[mBJ] willemite-II Si₃N₄, oxygen substitutional on nitrogen, 1-in-16 replacement (remark: doubtful): total spin magnetic moment of the cell = 0.250 μ_B, largest local spin magnetic moment μ_spin = 0.016 μ_B
[rSCAN] Sc2GaAlO6 (R3), Zr substituting for Sc (site 2 of 2), 1 in 8: total spin magnetic moment of the cell = 1 μ_B, largest local spin magnetic moment μ_spin = 0.291 μ_B
[PBE] Li₄AgCl₅ (I4/mmm), selenium substitutional on chlorine (next to 1 Ag and 5 Li), doped with 20% selenium (remark: doubtful): total spin magnetic moment of the cell = 0.045 μ_B, largest local spin magnetic moment μ_spin = 0.024 μ_B
[r²SCAN] TiS2, neutral Ti vacancy in a sheet, 48-atom cell (remark: doubtful: the moment doesn't fit the electron count, so bands are partly filled on this k-mesh): total spin magnetic moment of the cell = 1.5 μ_B, largest local spin magnetic moment μ_spin = 0.192 μ_B